Ag2ScF6 (space group Pnnm)
functional: DFT (r2SCAN)
mean Bader charge (Ag): 1.08 e
mean Bader charge (Sc): 2.25 e
mean Bader charge (F): -0.73 e

LiCaAlN2 (space group P21/c)
functional: DFT (r2SCAN)
mean Bader charge (Li): 0.85 e
mean Bader charge (Ca): 1.44 e
mean Bader charge (Al): 2.43 e
mean Bader charge (N): -2.36 e

C₅H₉BrI₅N₅O (space group P1̄)
functional: r2SCAN+rVV10
mean Bader charge (C): 1.03 e
mean Bader charge (H): 0.48 e
mean Bader charge (O): -1.24 e
mean Bader charge (N): -1.34 e
mean Bader charge (I): -0.16 e
mean Bader charge (Br): -0.72 e

ScZn₃ (space group Pnma)
functional: DFT (r2SCAN)
mean Bader charge (Sc): 1.54 e
mean Bader charge (Zn): -0.51 e

Ca₅Pb₃ (space group P6₃/mcm)
functional: DFT (r2SCAN)
mean Bader charge (Ca): 1.33 e
mean Bader charge (Pb): -2.22 e

CaCu₃Zn₂ (space group Cmcm)
functional: DFT (r2SCAN)
mean Bader charge (Ca): 1.42 e
mean Bader charge (Cu): -0.41 e
mean Bader charge (Zn): -0.10 e

K₃Ce(PO₄)₂ (space group P2₁/m)
functional: r2SCAN+U
mean Bader charge (K): 0.87 e
mean Bader charge (Ce): 2.27 e
mean Bader charge (P): 3.85 e
mean Bader charge (O): -1.57 e

VCr₂Ga (space group P4₂/mmc)
functional: DFT (r2SCAN)
mean Bader charge (V): 0.49 e
mean Bader charge (Cr): 0.20 e
mean Bader charge (Ga): -0.90 e

Cr₄Mn₂Zn₃N₃ (space group C2/c)
functional: DFT (r2SCAN)
mean Bader charge (Cr): 1.03 e
mean Bader charge (Mn): 0.84 e
mean Bader charge (Zn): -0.35 e
mean Bader charge (N): -1.58 e

NaHgAuSe₂ (space group Pccm)
functional: r2SCAN+rVV10
mean Bader charge (Na): 0.85 e
mean Bader charge (Hg): 0.46 e
mean Bader charge (Au): -0.22 e
mean Bader charge (Se): -0.54 e

Zr2Fe2Co15 (space group R-3m)
functional: DFT (r2SCAN)
mean Bader charge (Zr): 1.69 e
mean Bader charge (Fe): 0.25 e
mean Bader charge (Co): -0.26 e

Ba2Au3ZnSn4 (space group P-4m2)
functional: DFT (r2SCAN)
mean Bader charge (Ba): 1.31 e
mean Bader charge (Au): -1.04 e
mean Bader charge (Zn): -0.03 e
mean Bader charge (Sn): 0.13 e